Calculated properties

## hexagonal aluminum nitride in P6_3mc, wurtzite structure, in shear on (0001) along [1-100], other stresses relaxed
DFT (r2SCAN) results
remark: this method missed its lab check
ideal shear strength (ISS) taken as the first peak in true stress: 22.1 GPa
normalized ideal shear strength τ_max/G: 0.178

## silicon in Fd-3m, ordered alloy with In substituting for 1 of 16 Si atoms, neutral Si15In cell of symmetry F-43m, in shear on (111) along [11-2], other stresses relaxed
HSE06 on r2SCAN geometries results
remark: not checked against measurements; earlier instabilities weren't tested
theoretical strength in shear τth (estimated at the strain of the r²SCAN stress peak): 7.64 GPa